{"compound": "amorphous InGaZnO4", "system": "Zn atom (with a share of the trapped electrons; neighbours O at 1.99, 2.00 and 2.18 Å; nearest metal Ga at 2.51 Å; 1.81 Å from the defect) at an O vacancy (charge 0; the missing O was bonded to 1 In, 1 Ga and 2 Zn; nearest metals Ga at 1.7 Å, Zn at 1.8 Å, Zn at 2.3 Å, In at 2.4 Å and Zn at 3.2 Å)", "method": "DFT-r2SCAN", "remark": "not checked against measurements; a learned potential made the glass; with the core hole its sign may differ", "initial-state zinc 1s core-electron binding energy minus its mean value in the film without defects [eV]": 0.43, "initial-state Zn 1s core-level binding energy shift relative to the same atom in the defect-free structure [eV]": 0.34}
{"compound": "α-cristobalite SiO2(101) with 4.9 single silanols per nm²", "system": "surface Si atom (bonded to 3 O, and to O of the adsorbate; 1.9 Å below the adsorbate-free surface's top heavy atom) beside reacted COF2 (turned into CHF2O2 (with OH from the slab, on Si)), coverage 0.61 per nm²", "method": "r2SCAN+rVV10", "remark": "other products may be lower", "shortest Si-O bond distance [Å]": 1.61, "max. Si-O bond distance [Å]": 1.62, "bond length between surface Si and adsorbate O [Å]": 1.63}